DFT results

At the rev-vdW-DF2 level, the reaction Al(dmap)Cl* → AlCl* + dmap* on Al/Cu-terminated η2-CuAl(001) (axes b < c < a) (dmap: 1-dimethylamino-2-propoxide) (remark: this method puts whole depositions too far uphill) shows a reaction energy with each species adsorbed separately of 0.53 eV.
According to optB88-vdW//rev-vdW-DF2, the reaction Al(CH3O)I2* → AlI2* + CH3O* on Al-terminated D023-ZrAl3(110) (remark: this method puts whole depositions too far uphill) has a reaction energy with each species adsorbed separately of 0.30 eV.
At the optB88-vdW//rev-vdW-DF2 level, the reaction CH3OH* → CH3* + OH* on Ru(0001) precovered with 1.3 dmpd per nm² (1.59 nm² cell, dmpd: 2,4-dimethylpentadienyl) (remark: not checked against measurements) shows a reaction energy with each species adsorbed separately of -0.73 eV.
At the r²SCAN+rVV10 level, the etch step (*Ge)2GeBr2 + Br2(g) → (*Ge)GeBr3 + *GeBr (Br2 breaking the Ge-Ge back bond; once the site has reacted with 1 HBr) on Ge(111) with one H bonded to every outermost Ge atom (periodic surface cell, 1.25 nm² in area) (remark: not checked against measurements) shows a ΔE (separated reactants → product, best site) of -1.05 eV.